{"compound": "rhombohedral Mg2Co3CrS8", "space_group": "R-3m", "system": "at T = 600 K", "method": "r²SCAN", "lattice thermal conductivity [W/(m K)]": 9.2, "isotopically pure lattice thermal conductivity [W/(m K)]": 9.2, "lattice thermal conductivity in 100 nm grains [W/(m K)]": 5.5, "lattice thermal diffusivity [mm²/s]": 4.0, "isochoric heat capacity [MJ/(m³ K)]": 2.32, "heat capacity weighted anharmonic linewidth percent of frequency": 1.1}
{"compound": "CuAu-I Ga0.5Al0.5As", "system": "at T = 300 K", "method": "r²SCAN", "lattice thermal conductivity (a) [W/(m K)]": 45, "lattice thermal conductivity (b) [W/(m K)]": 45, "lattice thermal conductivity (c) [W/(m K)]": 39, "measured": "Ga0.5Al0.5As (alloy, F-43m): thermal conductivity = 11 W/(m K) (alloy)"}
{"compound": "trigonal SrCa2Sb2", "space_group": "P-3m1", "system": "at T = 600 K", "method": "r²SCAN+rVV10", "lattice thermal conductivity (a) [W/(m K)]": 1.4, "lattice thermal conductivity (b) [W/(m K)]": 1.4, "lattice thermal conductivity (c) [W/(m K)]": 1.6}
{"compound": "orthorhombic BaAu2SnSe4", "space_group": "I222", "system": "at T = 300 K", "method": "r²SCAN+rVV10", "lattice thermal conductivity [W/(m K)]": 0.83, "isotopically pure lattice thermal conductivity [W/(m K)]": 0.84, "lattice thermal conductivity in 100 nm grains [W/(m K)]": 0.67, "lattice thermal diffusivity [mm²/s]": 0.60, "isochoric heat capacity [MJ/(m³ K)]": 1.39, "heat capacity weighted anharmonic linewidth percent of frequency": 3.3}